First-principles data

Crystal & Symmetry & Case & Method & Remark & Result \\
\hline
tetragonal indium gallium aluminum antimonide In$_2$GaAlSb$_4$ & P$\bar{4}$m2, no. 115 & neutral Ga antisite on the In site, 32-atom cell, from the pure elements & PET-OMat-S (machine-learned potential) & - & formation energy -0.04 eV \\
HfTi5N4 & P-1 & C substituting for N (next to 1 Hf and 5 Ti), 1 in 12 & DFT-r2SCAN & - & density of states within about 0.4 eV of the Fermi level 0.510 states/eV per atom \\
rhombohedral W-Ag compound W$_6$Ag & R$\bar{3}$, no. 148 & (10$\bar{1}$0) surface plane, 3.4 Å film & optB88-vdW & doubtful: it includes the strain energy of another functional's geometry & surface energy 2.63 J/m2 \\
rhombohedral Co-Cu-Al compound Co$_2$Cu$_2$Al & R$\bar{3}$m, no. 166 & - & DFT-r2SCAN & - & bulk modulus 186 GPa \\
ZnSnBi2 & I-42d & - & PET-OMat-S (machine-learned potential) & - & shear modulus (Hill average) 14.47 GPa; Young's modulus (Hill average) 38.11 GPa; elastic constant C11 44.86 GPa; elastic constant C12 29.02 GPa; elastic constant C13 29.25 GPa; elastic constant C33 47.34 GPa \\
Ca2ZrO4 & Pbam & (010) surface, 14.7 Å film & WC & - & electron affinity 0.92 eV \\
trigonal In$_3$Ga$_3$N$_4$As$_2$ & P3m1, no. 156 & - & DFT-HSE06 & - & density of states within about 0.4 eV of the Fermi level 0.095 states/eV per atom \\
orthorhombic Rh-Sn compound RhSn$_4$ & Ccce, no. 68 & (110) surface plane, 5.5 Å film & DFT (LDA) & doubtful: it includes the strain energy of another functional's geometry & surface energy 0.73 J/m2 \\
monoclinic Ge$_3$Sb$_2$Se$_2$Te$_4$ & Cm, no. 8 & neutral Sb antisite on the Se site (site 1 of 2), 33-atom cell, from the pure elements & r2SCAN+rVV10 & - & formation energy 0.63 eV \\
orthorhombic hafnium titanium copper silicide HfTi$_2$Cu$_4$Si$_4$ & Imm2, no. 44 & - & DFT-r2SCAN & - & density of states within about 0.4 eV of the Fermi level 0.485 states/eV per atom; energy of mixing from Hf3Cu4Si4 and Ti3Cu4Si4 in the Immm structure 8.779 meV/atom \\
Ni4Cu3Zn & I4/mmm & (100) surface, 4.0 Å film & DFT-PBEsol & doubtful & density of states within about 0.2 eV of the Fermi level 1.396 states/eV per atom \\
tetragonal Hf-Pt-Ga compound Hf$_2$Pt$_9$Ga & P4/mmm, no. 123 & - & rMS-RPBEl & - & density of states within about 0.4 eV of the Fermi level 0.371 states/eV per atom \\
tetragonal TiHfCN & P4/mmm, no. 123 & - & DFT-r2SCAN & - & lattice constant a 3.127 Å; lattice constant c 4.481 Å; density 9.563 g/cm³; mean distance to the nearest neighbour 2.211 Å; shortest distance between two atoms 2.211 Å \\
tetragonal barium oxide Ba$_5$O$_4$ & I4/m, no. 87 & (100) surface plane, 8.7 Å film & r2SCAN+D3(BJ) & - & surface energy 0.48 J/m2 \\
tetragonal lanthanum platinum telluride La$_3$PtTe$_2$ & I4/mmm, no. 139 & (100) surface plane, 4.5 Å film & DFT-HSE06 & - & calculated band gap 0.00 eV \\
monoclinic rubidium mercury bromide RbHgBr$_3$ & C2/m, no. 12 & (001) surface plane, 15.3 Å film & DFT-PBEsol & - & electron affinity 3.99 eV \\
tetragonal yttrium nickel zinc arsenide Y$_2$Ni$_4$ZnAs$_3$ & P$\bar{4}$m2, no. 115 & neutral Ni vacancy (site 1 of 3), 30-atom cell, from the pure elements & DFT-HSE06 & doubtful: it includes the strain energy of another functional's geometry & formation energy 0.82 eV \\
rhombohedral scandium tin oxide ScSnO$_2$ & R$\bar{3}$m, no. 166 & - & MACE-MPA-0 (machine-learned potential) & - & elastic constant C44 26.06 GPa; Poisson's ratio (Hill average) 0.299; longitudinal speed of sound in a polycrystal 5.644 km/s; transverse speed of sound in a polycrystal 3.022 km/s; elastic Debye temperature 406.5 K \\
monoclinic Mg$_2$ZnCdTeSe$_3$ & Cm, no. 8 & - & PET-OMat-S (machine-learned potential) & - & elastic Debye temperature 210.6 K \\
trigonal Nb$_2$CSTe & P3m1, no. 156 & - & BEEF-vdW & - & calculated gap between filled and empty levels 0.000 eV \\
TbTi2Ga4 & I4/mmm & (101) surface, 4.2 Å film & DFT-HSE06 & - & work function 4.43 eV \\
tetragonal Cu-In-Sn compound CuInSn$_2$ & P4/mmm, no. 123 & - & DFT-r2SCAN & - & formation energy 0.17 eV/atom \\
orthorhombic Ta-Ru-Cu compound Ta$_3$Ru$_4$Cu & Pmmm, no. 47 & neutral Ru vacancy (next to 6 Ru and 8 Ta), 32-atom cell & DFT-PBEsol & - & density of states within about 0.4 eV of the Fermi level 0.451 states/eV per atom \\
YHfSb & P4/nmm & (001) surface, 8.1 Å film & LDA (VWN) & - & calculated band gap 0.00 eV \\